First-principles data

Si(111):Cl (1 Cl on each outermost Si), recoil ejection of Cl from the surface, outward normal impulse on an outermost chlorine atom bound to 1 surface silicon atom, recoil energy 4.977 eV, one trajectory in a 1.15 nm² simulation cell at 0 K by r2SCAN molecular dynamics → vertical rise Δz of Cl at 10.26 fs 0.51 Å, vertical rise Δz of Cl at 23.04 fs 1.04 Å, vertical rise Δz of Cl at 39.39 fs 1.57 Å, vertical rise Δz of Cl at 57.44 fs 2.00 Å, vertical rise Δz of Cl at 85.27 fs 2.52 Å
amorphous HfO2 with 6.7 OH per nm², then modified (OH replaced by Cl: 0.8 per nm²), recoil ejection of Cl from the surface, outward normal impulse on an outermost chlorine atom bound to 1 surface hafnium atom, recoil energy 6.414 eV, one trajectory in a 1.19 nm² simulation cell at 0 K by r2SCAN molecular dynamics (remark: the fragment may still share charge with the slab where its flight was stopped; a learned potential made the glass) → vertical rise Δz of Cl at 8.8 fs 0.51 Å, vertical rise Δz of Cl at 17.8 fs 1.00 Å, vertical rise Δz of Cl at 28.3 fs 1.52 Å, vertical rise Δz of Cl at 38.8 fs 2.00 Å, vertical rise Δz of Cl at 50.8 fs 2.51 Å
initially adsorbate-free W(110) slab with Cl added at an areal density of 4.7 nm⁻², recoil ejection of Cl from the surface, PKA: outermost Cl with 3 Cl–W bonds to the surface, E_PKA = 4.457 eV, direction: outward normal, cell: 0.85 nm², temperature: 0 K, one trajectory by r2SCAN molecular dynamics → vertical rise Δz of Cl at 10.52 fs 0.50 Å, vertical rise Δz of Cl at 23.13 fs 1.04 Å, vertical rise Δz of Cl at 38.07 fs 1.57 Å, vertical rise Δz of Cl at 52.86 fs 2.01 Å, vertical rise Δz of Cl at 73.99 fs 2.54 Å, vertical rise Δz of Cl at 98.76 fs 3.07 Å